First-principles data

Q: What does r2SCAN+rVV10 give for a Cu2O(111) slab with 2.4 HCl per nm² adsorbed on its originally bare surface (1.24 nm² supercell) (remark: a rebuilt layer, which a real surface needn't reach; from a provisional projection)?
A: The mean ICOHP for Cl-Cu pairs where the added Cl binds to 1 Cu is -3.05 eV and the mean ICOBI per Cl–Cu bond, added Cl with 1 Cu neighbors is 0.46.